At the ωB97X-D3(BJ) level, the homogeneous gas reaction VOCl3 + H2O → V(OH)2Cl3 (addition route) shows a ΔS of reaction at 1 bar and 298 K of -154.0 J/(mol K) and a ZPE contribution to the enthalpy of reaction of 8.6 kJ mol⁻¹. According to r2SCAN+SOC + Boltzmann transport, CaPd2P2 in I4/mmm (remark: the same calculation in r2SCAN missed its lab check) has a phonon-limited electrical resistivity along a at 373 K of 40.7 micro-ohm cm, a ρ_ph along the c axis at 373 K of 15.4 micro-ohm cm and an average electrical resistivity over crystal directions at 373 K, phonon scattering only of 26.3 micro-ohm cm. According to B2GP-PLYP-D3(BJ)//ωB97X-D3(BJ), the gas-phase fragmentation of Si(CF3) into atomic silicon and CF3 (remark: not checked against measurements) has a BDE at 0 K of 2.75 eV. According to transition-state theory with Eckart tunneling on PW6B95-D3(BJ)//ωB97X-D3(BJ), the protonolysis reaction ZnCl2(g) + HCOOH(g) → Zn(HCOO)Cl(g) + HCl(g) (remark: the same calculation in ωB97M-V missed its lab check on rates) has a common logarithm of the high-pressure limiting rate coefficient in cm³ molecule⁻¹ s⁻¹ at 100 °C of -15.2, a common logarithm of the high-pressure limiting rate coefficient in cm³ molecule⁻¹ s⁻¹ at 200 °C of -14.7, a common logarithm of the high-pressure limiting rate coefficient in cm³ molecule⁻¹ s⁻¹ at 300 °C of -14.4 and a common logarithm of the high-pressure limiting rate coefficient in cm³ molecule⁻¹ s⁻¹ at 400 °C of -14.1. According to rev-vdW-DF2, the reaction Al(CH3CH(CH2)CH3)2(Me-amd)* → Al(CH3CH(CH2)CH3)(Me-amd)* + CH3CH(CH2)CH3* on Al-terminated θ-CuAl2(001) (Me-amd: N,N'-dimethylacetamidinate) has a transition-state Al–C bond length for the bond being broken of 2.23 angstrom, an abs(ν_imag) at the TS, rigid slab of 33 cm^-1, a transition-state net Bader charge of the adsorbate of -1.78 e and a ZPVE correction to the forward barrier height of 0.00 eV. According to RPBE//rev-vdW-DF2, CF2C(O)CHC(CF3)O* dissociation to CF3C(O)CHC(CF)O* + F* at the (0001) surface of ruthenium has an intrinsic activation energy of the surface step, from the adsorbed reactant of 0.56 eV. At the r2SCAN+rVV10 level, EtSH adsorbed on bare Si0.5Ge0.5(100), with buckled dimers (p(2×2)) (coverage 0.82 × 10¹⁴ cm⁻², molecular state) (remark: one random arrangement of the alloy) shows an adsorbate charge state from Bader charge analysis (net charge, electron gain negative) of -0.03 e and a change in vacuum level on adsorption of -0.68 eV. At the DFT (LDA) level, Mg and Si co-doped wurtzite AlN (8.33% and 8.33% of cation sites, respectively) (single-domain (0001) epitaxial film, +2% biaxial strain, alloy modeled by one Al40Mg4Si4N48 SQS) (remark: the same calculation in r2SCAN+rVV10 missed its lab check) shows an effective thin-film piezoelectric coefficient d33,f (substrate-clamped, along the surface normal) of 7.22 pm/V. At the DFT-HSE06 level, one H atom captured in an O vacancy in a-InGaZnO_x (In:Ga:Zn = 2:1:1) (mean across 3 sites, each next to 1 In and 2 Ga, Fermi level at the bottom of the conduction band, with respect to ½O2 and ½H2) (remark: a learned potential made the glass; not checked against measurements) shows a defect formation energy, q = +1 of 3.11 eV. At the HSE06 on r2SCAN+rVV10 geometries level, vacancy-compensated Mg-doped Pca2₁ ZrO2, Mg on 3.12% of cation sites and vacancies on 1.56% of O sites ((001) film with ε_xx = ε_yy = -2% in the film plane, one Zr31MgO63 SQS supercell, homogeneous reversal via space group Pbcm, O atoms traversing the cation planes) (remark: not checked against measurements) shows a polarization reversal barrier of 142.6 meV per formula unit. At the r2SCAN+rVV10 level, a (-201)-oriented freestanding β-Ga2O3 (C2/m) film 6 cation layers thick (indexed with a = 12.2 Å, b = 3.0 Å, c = 5.8 Å, (2×1) slab, each surface with 2 adsorbed NH3 per 45 Å²) (remark: not checked against measurements) shows a mean metal–ligand bond length of surface OH species attached to 3 metal centres of 2.07 angstrom and an average Bader charge of surface OH bonded to 3 cations of -0.67 e. At the DFT-r2SCAN level, B-doped Ge (Fd-3m, 6.8×10²⁰ cm⁻³, 1.56 at.% substitutional B) (neutral dopants on a regular lattice, r2SCAN cell of the dopant-free crystal, SOC off, L valley used for the CBM) (remark: not checked against measurements) shows a valence band maximum relative to the Fermi level of 0.322 eV and a depth of E_F below the CB edge of 0.743 eV.